First-principles data

zinc diphosphide (ZnP2) in P63/mmc
functional: MACE-MPA-0 (machine-learned potential)
elastic constant C44: 1.71 GPa
Poisson's ratio (Hill average): 0.405

BaSrZnTeO6 in Cm
functional: r2SCAN+D4
remark: doubtful
hole mass (harmonic mean over directions): 1.301 m_e

Hf2Mn3Ga in R-3m
functional: DFT (PBEsol)
remark: without LO-TO splitting
highest zone-center phonon: 351 cm⁻¹

β-Nb2C in P-31m
functional: hybrid DFT (HSE06)
density of states within about 0.2 eV of the Fermi level: 0.324 states/eV per atom

Cs2SrF4 in I4/mmm, under biaxial strain of -1% in the (001) plane
functional: hybrid DFT (HSE06)
remark: without LO-TO splitting
highest zone-center phonon: 370 cm⁻¹

Y2In2GaN5 in R-3m, under biaxial strain of -0.75% in the (10-10) plane
functional: DFT (PBEsol)
computed smallest direct gap: 1.435 eV

AgZnSH in R-3m
functional: MS0
hole mass (harmonic mean over directions): 0.558 m_e

BaNiZnF6 in P312
functional: hybrid DFT (HSE06)
magnetic moment: 0.22 μB per atom

phosphorus (P) in R-3m, P = 4 GPa
functional: rVV10
lowest optical phonon at the zone centre (negative if imaginary): 51.28 cm⁻¹

V2Sn in I4/mmm
functional: GAM
density of states within about 0.2 eV of the Fermi level: 0.721 states/eV per atom
mean Fermi velocity: 3.255 10⁵ m/s

Al3NiPt4 in I4/mmm
functional: DFT (LDA)
remark: doubtful: it includes the strain energy of another functional's geometry
energy of mixing from NiPt and AlPt in the P4/mmm structure: -121.3 meV/atom

CdZn3Se4 in P-4m2, under biaxial strain of +1.5% in the (110) plane
functional: CHGNet 0.3.0 (machine-learned potential)
remark: without LO-TO splitting
highest zone-center phonon: 182 cm⁻¹

K2CuGaF6 in C2/m
functional: DFT (r2SCAN)
volume: 18.0 Å³ per atom

LaScTa2O8 in C2
functional: DFT (r2SCAN)
formation energy: -3.42 eV per atom

Ta2WRu2 in I4mm
functional: PBEsol+DMFT
largest lasting moment of a d shell in the paramagnet: 0.199 μB
largest instantaneous moment of a d shell: 1.535 μB
mass enhancement of the quasiparticles: 1.105

RbKPtC2 in P3m1
functional: rev-vdW-DF2
computed band gap: 0.97 eV

RbGaGeBr6 in P312
functional: MS0
volume: 35.9 Å³ per atom

Ag2CdSiS4 in Pmn21, +1.6% biaxial strain in the (010) plane
functional: DFT (PBEsol)
lowest optical phonon at the zone centre (negative if imaginary): 34.25 cm⁻¹

Zn2InAl3O8 in R-3m
functional: PET-OMat-S (machine-learned potential)
shear modulus (Hill average): 82.98 GPa
Young's modulus (Hill average): 213.3 GPa
elastic constant C11: 287.6 GPa
elastic constant C12: 102.2 GPa
elastic constant C13: 92.22 GPa
elastic constant C33: 344.2 GPa

scandium arsenate (ScAsO4) in Cmmm
functional: hybrid DFT (HSE06)
computed smallest direct gap: 2.702 eV

calcium molybdate (CaMoO4) in Cmcm, lattice parameters set to SrMoO4 values
functional: DFT (PBEsol)
mean distance to the nearest neighbour: 1.890 Å
mean distance from the Ca site to its 8 nearest neighbours: 2.603 Å

Li2CaPbBr6 in R3
functional: hybrid DFT (HSE06)
lowest optical phonon at the zone centre (negative if imaginary): 42.56 cm⁻¹

MgPtCuSn in F-43m
functional: DFT (PBEsol)
volume: 16.2 Å³ per atom

Y3ScO6 in R-3, ε = +2% along [11-20], all other strain components zero
functional: DFT (PBEsol)
remark: without LO-TO splitting
highest zone-center phonon: 609 cm⁻¹